First-principles data

Calculations on gaseous Mo(OOH)Cl3 with PW6B95-D3(BJ)//ωB97X-D3(BJ) (remark: the singlet is spin-contaminated, so the true gap may be twice this) yield an energy of the singlet relative to the triplet of 31.1 kJ/mol.
Calculations on gaseous IrHCl3I with ωB97M-V//ωB97X-D3(BJ) (remark: the singlet is spin-contaminated, so the true gap may be twice this; strong spin-orbit coupling is left out) yield an energy of the singlet relative to the triplet of 5.1 kJ/mol.
Calculations on gaseous Ni((CH3)3CNH)(acac) (acac: acetylacetonate) with PBE0-D3(BJ)//ωB97X-D3(BJ) (remark: the singlet is spin-contaminated, so the true gap may be twice this) yield an energy of the singlet relative to the triplet of 30.9 kJ/mol.
Calculations on gaseous IrOCl(CO)2 with r2SCAN-D4//ωB97X-D3(BJ) (remark: a ground state's spin is unsure; strong spin-orbit coupling is left out) yield an energy of the singlet relative to the triplet of -8.5 kJ/mol.
With PBE0-D3(BJ)//ωB97X-D3(BJ), we obtain for gaseous NiH2 (remark: a ground state's spin is unsure) an energy of the singlet relative to the triplet of 11.1 kJ/mol.